Task: estimate the PBEsol ΔSCF on r²SCAN+rVV10 geometries result for a surface Ru atom (bonded to H and 9 Ru, and to Si of the adsorbate; 1.2 Å below the adsorbate-free surface's top heavy atom) beside reacted SiH2Cl2 (split into ClHSi (on O and Ru), H (on Ru) and Cl (on Ru)) on Ru(0001) surface with a 1/4 ML p(2×2) oxygen adlayer in hcp hollow sites (coverage 0.99 per nm²) (remark: its lab check passed, but had no case like this; other products may be lower).
Answer: BE(Ru 3d5/2) relative to the Fermi edge with single-line experimental calibration 279.73 eV and ΔBE(Ru 3d5/2) vs. the substrate peak -0.27 eV